Task: estimate the r2SCAN result for trigonal In2Pt2Sn (No. 164).
Answer: volume 20 Å^3/atom